Calculations on substitutional Mn on Si sites at the (101) twin boundary of C54-TiSi2 (boundary solute density of one atom per 0.80 nm², a, b and c assigned from shortest to longest axis) with PBEsol (remark: not checked against measurements) yield a segregation energy at the most stable site, relative to a substitutional site in bulk TiSi2 (negative = favorable segregation) of -0.79 eV.
With HSE06 on r2SCAN+rVV10 geometries, we obtain for tetragonal Y:HfO2 (space group P42/nmc) with 12.5% Y on the cation sublattice, 3.12% compensating vacancies on the O sublattice and sequential dopant filling of adjacent cation layers perpendicular to the polar phase's c axis (Hf28Y4O62 cell at its equilibrium lattice parameters) (remark: not checked against measurements; a more distorted form of the stress-free polar phase is lower; the tetragonal cell is distorted, and is tetragonal only on average) a ΔE_HOMO relative to the polar Pca2_1 phase, aligned at the anions of -0.10 eV and a CBM relative to the polar Pca21 phase's CBM, anion-aligned of 0.87 eV.
With r2SCAN+rVV10, we obtain for the band of the antisymmetric N-H stretch of weakly hydrogen-bonded NH2 bonded to Si (one mode per cell) at the reacting site after the step N-H* + Hf(NEtMe)4 → N-Hf(NEtMe)3* + HNEtMe on (0001) surface of β-Si3N4 bearing 6.0 NH2 and 6.0 NH per square nanometer (simulation cell of 1.5 nm²) (remark: such values missed their lab check in r2SCAN+rVV10; the product may have lower forms; rough for a hydrogen-bonded group) an anharmonic frequency (Morse estimate) of 3436 cm-1.
Calculations on Zn on Si's site next to interstitial H in diamond cubic Si [Fd-3m] (in its lowest form at each charge) with HSE06 (remark: it may have changed its form) yield a ΔEf at -2% biaxial strain in the (001) plane, lowest-energy defect orientation, q = 0 of 77 meV and a ΔEf at +2% biaxial strain in the (001) plane, lowest-energy defect orientation, q = 0 of -241 meV.
Calculations on a B(Ga)-Mn(Ga) pair in wurtzite gallium nitride [P63mc, no. 186] (charge 0, spin 2, about C1 symmetry, nucleus: Ga with 4 N at 1.93 to 1.96 Å, 3.28 Å from the atom with the most spin) with HSE06 (remark: the isotropic part lacks core polarization) yield a ⁶⁹Ga isotropic hyperfine coupling of 13.8 MHz and a ⁶⁹Ga anisotropic hyperfine parameter b (A∥ = a + 2b) of 0.97 MHz.
With detailed balance with unit sticking on rev-vdW-DF2, we obtain for Al(EtCp)Cl2 adsorbed on Al/Ru-terminated RuAl(110) (remark: this method missed its lab check on binding energies; an adsorbate's ring lies on the surface, and has nearly left its metal) a log10(kd/s⁻¹) for desorption at 200 °C of -17.5, a log10(kd/s⁻¹) for desorption at 300 °C of -11.0 and a log10(kd/s⁻¹) for desorption at 400 °C of -6.6.
With r2SCAN on HSE06 geometries, we obtain for an Al(Hf)-N(O) pair in ordered Hf0.5Zr0.5O2 [Pc, no. 7] (polar orthorhombic phase, Hf and Zr in alternate (001) planes, charge +3, spin 1/2, on the O site with 2 Hf and 1 Zr at a mean 2.11 Å, about C1 symmetry, nucleus: Al with 4 O at 1.79 to 1.89 Å, 1 N at 1.94 Å, 1 Hf at 2.91 Å and 1 Zr at 2.93 Å, part of the defect, 1.94 Å from the atom with the most spin) a ²⁷Al CQ of 12.4 MHz and an atomic spin population (Voronoi partitioning) of 0.015 electrons.
With r2SCAN, we obtain for an O atom (bonded to 2 In and 2 Zn; 3.58 Å from the defect) at an O vacancy holding two H (charge 0; as two H on metals; the missing O was bonded to 1 In and 3 Zn; nearest metals Zn at 1.8 Å, In at 1.8 Å, Zn at 2.2 Å, Zn at 2.7 Å and In at 3.2 Å) in amorphous In-Zn oxide (In:Zn = 1:2) (remark: not checked against measurements; a learned potential made the glass; with the core hole its sign may differ) an initial-state chemical shift of the O 1s binding energy from its mean in the defect-free film of 0.29 eV and an O 1s BE shift (initial state only, same atom, defective minus pristine) of 0.18 eV.